* wurtzite GaN in P63mc, Ga vacancy defect, charge 0, spin 3/2, about C3v symmetry, nucleus: Ga with 4 N at 1.94 to 1.95 Å, 4.41 Å from the atom with the most spin, mean of 6 alike: HSE quadrupole coupling eQVzz/h of ⁶⁹Ga 2.27 MHz, field-gradient asymmetry η 0.41, net spin on the atom (in its Voronoi cell) 0.000 electrons